Computed values

hexagonal CaMg2S3O12 (P63/m)
functional: r²SCAN
remark: doubtful
harmonic average of the effective mass of holes over crystal directions: 4.663 mₑ

Na5Li3F8 (I4/mmm)
functional: mBJ
harmonic average of the effective mass of holes over crystal directions: 4.292 mₑ

trigonal In2SeS (P3m1), sheet, 2-layer-thick film
functional: GLLB-SC
harmonic average of the effective mass of holes over crystal directions: 2.656 mₑ

triclinic TiGeSi2N4O2 (P1)
functional: GGA-PBE
remark: doubtful
harmonic average of the effective mass of holes over crystal directions: 2.812 mₑ

monoclinic Mg2Cd2ZnHgTe6 (C2)
functional: GGA-PBE
harmonic average of the effective mass of holes over crystal directions: 0.225 mₑ
max. Γ phonon freq. (computed cell): 272.4 cm-1
alloy formation enthalpy from the Imm2 parent compounds MgCdHgTe3 and MgCdZnTe3: -1.138 meV/atom

monoclinic SnGe2O6 (C2)
functional: GGA-PBE
remark: doubtful
harmonic average of the effective mass of holes over crystal directions: 5.007 mₑ

orthorhombic GeWO5 (Pmc21)
functional: GGA-PBE
remark: doubtful
harmonic average of the effective mass of holes over crystal directions: 6.293 mₑ

SiO2 (P6222)
functional: DFT-LDA
remark: doubtful
harmonic average of the effective mass of holes over crystal directions: 2.914 mₑ

BiSb3Se3Te3 (Pm)
functional: PBE+D3(BJ)
remark: doubtful: the gap is so narrow that the bands may be inverted
harmonic average of the effective mass of holes over crystal directions: 0.281 mₑ

alpha-GeS, sheet, 2-layer-thick film
functional: DFT-LDA
harmonic average of the effective mass of holes over crystal directions: 1.405 mₑ

PbCdHgZn3Se6 (Cm)
functional: GGA-PBE
remark: doubtful
harmonic average of the effective mass of holes over crystal directions: 1.252 mₑ

monoclinic HfTiS4 (P2/m), sheet, number of layers: 1
functional: r2SCAN+D3(BJ)
harmonic average of the effective mass of holes over crystal directions: 0.218 mₑ

ZrNCl (R-3m), sheet, 2 layers
functional: DFT-LDA
harmonic average of the effective mass of holes over crystal directions: 1.358 mₑ

tetragonal HfZrO4 (I-4m2)
functional: GGA-PBEsol
remark: doubtful
harmonic average of the effective mass of holes over crystal directions: 1.108 mₑ

monoclinic InAl2Ga3N6 (Pm)
functional: GGA-PBE
remark: doubtful
harmonic average of the effective mass of holes over crystal directions: 0.482 mₑ

orthorhombic Cd4ZnS2Se3 (Imm2)
functional: optB88-vdW
harmonic average of the effective mass of holes over crystal directions: 0.223 mₑ

trigonal PbCdSSe (P3m1)
functional: GGA-PBE
harmonic average of the effective mass of holes over crystal directions: 0.522 mₑ

orthorhombic YSc3InN5 (Imm2)
functional: optB88-vdW
harmonic average of the effective mass of holes over crystal directions: 0.466 mₑ

rhombohedral Sb2Te3 (R-3m), sheet, 2-layer-thick film
functional: r2SCAN+D3(BJ)
harmonic average of the effective mass of holes over crystal directions: 0.440 mₑ

rhombohedral In2TeSe (R3m), sheet, 3-layer-thick film
functional: PBE+D4
harmonic average of the effective mass of holes over crystal directions: 1.250 mₑ

monoclinic Na2Li2ScNbN4 (Pm)
functional: PW91
remark: doubtful
harmonic average of the effective mass of holes over crystal directions: 0.744 mₑ

orthorhombic Sr3SnHfTiO9 (Amm2)
functional: GGA-PBEsol
harmonic average of the effective mass of holes over crystal directions: 1.253 mₑ

RbCu3S2 (C2/m)
functional: GGA-PBEsol
remark: doubtful
harmonic average of the effective mass of holes over crystal directions: 0.662 mₑ

monoclinic Al5Ga3P7Sb (Cm)
functional: PBE+D3(BJ)
harmonic average of the effective mass of holes over crystal directions: 0.294 mₑ
alloy formation enthalpy from the Cm parent compounds Ga8P7Sb and Al8P7Sb: 5.017 meV/atom